First-principles data

r²SCAN+rVV10 predicts that a neutral Sn vacancy in Al2SnO5 [Cmcm] (48-atom cell, from the pure elements) has a formation energy of 11.38 eV.

DFT-r2SCAN gives Mn5BeTe6 [Cm] (remark: not the ground state; doubtful) an electron band mass of 2.14 m_e.

DFT-r2SCAN gives the (100) surface of CaAg2SiSe4 [I222] (7.0 Å film) a ⟨d<sub>NN</sub>⟩ of 2.476 angstrom, a film thickness measured between the outermost atomic centers of 6.264 angstrom and a shortest interatomic distance of 2.274 angstrom.

DFT-HSE06 gives V substituting for Ti (next to 4 Al and 8 Ti) in Ti5Zn2Al [I4/mmm] (1 in 20) an energy of substitution of 0.22 eV.

DFT-HSE06 predicts that a (010)-oriented surface of monoclinic In<sub>4</sub>GaPSb<sub>4</sub> [Cm] (8.9 Å film) has a theoretical E<sub>g</sub> of 1.40 eV.

DFT-r2SCAN predicts that rhombohedral RbBrF<sub>2</sub> [R-3m] has a formation energy per atom of -1.92 eV per atom.

DFT-HSE06 gives a (10-10)-oriented surface of rhombohedral La<sub>4</sub>AgZn<sub>2</sub>Al [R-3m] (7.6 Å film) a density of states within about 0.2 eV of the Fermi energy of 0.846 states/eV per atom.

DFT-PBEsol predicts that a neutral vacant Ta site (site 2 of 2) in trigonal NaSr<sub>2</sub>Ta<sub>3</sub>O<sub>9</sub> [P-3m1] (30-atom cell) has a mean outward relaxation of the nearest neighbours around the defect of 0.105 angstrom and a largest displacement magnitude among host-lattice atoms of 0.401 angstrom.

r²SCAN-L gives a neutral Te self-interstitial in monoclinic Cd<sub>5</sub>HgSe<sub>4</sub>Te<sub>2</sub> [Cm] (36-atom cell, from the pure elements) (remark: doubtful: it includes the strain energy of another functional's geometry) a formation energy of 1.80 eV.

SOGGA gives a neutral vacant Ca site (site 2 of 2) in tetragonal Ca<sub>4</sub>YSe<sub>5</sub> [I4/mmm] (30-atom cell) a density of states within about 0.4 eV of the Fermi energy of 0.103 states/eV per atom.

DFT (LDA) predicts that O-site F in cubic IrO<sub>2</sub> [Pa-3] (12.5% F) has a density of states within about 0.4 eV of the Fermi energy of 0.579 states/eV per atom.

DFT-HSE06 predicts that N-site C (next to 3 Ga and 1 In) in orthorhombic In<sub>4</sub>Ga<sub>3</sub>AlN<sub>8</sub> [Cmm2] (1 in 16) has a theoretical maximum gap around the Fermi energy of 0.972 eV and a theoretical E<sub>LUMO</sub> − E<sub>HOMO</sub> of 0.000 eV.

When SnO2 (P42/mnm) is measured, the electron mass is 0.3 m_e (density-of-states). DFT-r2SCAN predicts that hexagonal SnO<sub>2</sub> [P6<sub>3</sub>/mmc] has an electron band mass of 0.28 m_e.

PET-MAD-S 1.6 (machine-learned potential) gives a (110)-oriented surface of cubic VMo [Pm-3m] (10.7 Å film) a surface energy γ of 2.86 J/m2.

DFT-HSE06 gives a neutral Zn-on-Sn antisite in hexagonal Nb<sub>4</sub>ZnSnC<sub>2</sub> [P-6m2] (32-atom cell) a density of states within about 0.4 eV of the Fermi energy of 0.358 states/eV per atom.

DFT-HSE06 gives a (11-20)-oriented surface of rhombohedral La<sub>2</sub>RuAlO<sub>6</sub> [R-3] (11.1 Å film) a largest atomic spin magnetic moment of 0.695 μ_B.

rev-vdW-DF2 predicts that orthorhombic Ge<sub>2</sub>SSe [Pmc2<sub>1</sub>] has a V/N of 22.2 Å3/atom.

DD-r²SCANH predicts that Br substituting for Si in C40 CrSi2 [P6222] (1 in 18) (remark: doubtful: the moment doesn't fit the electron count, so bands are partly filled on this k-mesh) has a theoretical E<sub>LUMO</sub> − E<sub>HOMO</sub> of 0.000 eV, a net magnetic moment of the simulation cell (spin only) of 1.5 μ_B and a largest atomic spin magnetic moment of 0.919 μ_B.

PBEsol+D3(BJ) predicts that CsRbHCl [R3m] has a formation energy per atom of -1.34 eV per atom.

v2-sregTM gives trigonal Nb<sub>4</sub>W<sub>2</sub>Mo<sub>3</sub> [P-3m1] (remark: doubtful: the average over energy may be far from the value at the Fermi level itself, and can even change the other way) a density of states within about 0.4 eV of the Fermi energy of 0.587 states/eV per atom.

optB88-vdW predicts that hexagonal La<sub>4</sub>Zn<sub>3</sub>Si<sub>5</sub> [P-6m2] has a density of states within about 0.4 eV of the Fermi energy of 0.447 states/eV per atom.

DFT-r2SCAN gives a (100)-oriented surface of trirutile NiSb<sub>2</sub>O<sub>6</sub> (9.3 Å film) a largest atomic spin magnetic moment of 1.692 μ_B.

DFT-PBEsol predicts that the (001) surface of rock-salt TaC [Fm-3m] (4.4 Å film) has a density of states within about 0.2 eV of the Fermi energy of 0.355 states/eV per atom.

WC gives C-site N in hexagonal ScZrSnC [P-6m2] (1 in 8) (remark: doubtful: it includes the strain energy of another functional's geometry) an energy of substitution of -2.69 eV.

DFT-r2SCAN predicts that As substituting for C (site 5 of 8) in Zr3Si5C8 [P3m1] (1 in 24) has a lattice parameter along the a axis of 3.277 angstrom, a cell parameter along the c axis of 22.17 angstrom, a doped-site bond distance d<sub>avg</sub>, averaged over the 3 nearest neighbours of 2.356 angstrom and a change in average atomic volume of 2.786 %.

When PdS (P42/m) is measured, the band gap is 1.6 eV (approximate, n-type). HISS predicts that the (101) surface of PdS [P42/mmc] (9.1 Å film) has a theoretical minimum direct band gap of 1.820 eV.

DFT-r2SCAN gives Al substituting for Ge in HgGeSb2 [I-42d] (1 in 10) an energy of substitution of -0.47 eV.

r²SCAN+SOC predicts that Zr-site Ba in CdI2-type ZrTe<sub>2</sub> (1 in 9) has a density of states within about 0.4 eV of the Fermi energy of 0.300 states/eV per atom.

DFT-PBEsol gives a (11-20)-oriented surface of rhombohedral PdNiF<sub>2</sub> [R-3m] (4.3 Å film) a ⟨d<sub>NN</sub>⟩ of 2.017 angstrom, a film thickness measured between the outermost atomic centers of 2.778 angstrom and a shortest interatomic distance of 1.870 angstrom.

DFT-r2SCAN predicts that trigonal NbVInC [P-3m1] has a density of states within about 0.4 eV of the Fermi energy of 0.557 states/eV per atom.

DFT-HSE06 gives a (100)-oriented surface of monoclinic Ag<sub>2</sub>Al [C2/c] (10.6 Å film) a theoretical E<sub>g</sub> of 0.00 eV.

TASK predicts that tetragonal Mg<sub>2</sub>ZnN<sub>2</sub> [I4/mmm] has a theoretical minimum direct band gap of 1.175 eV.